First-principles data

Within r2SCAN, InZn2N [Pmc21] is found to have a density of 7.01 g/cm³, an energy above competing phases of 50 meV/atom, a cohesive energy of 2.53 eV/atom and a states at Fermi level of 0.15 per eV per atom.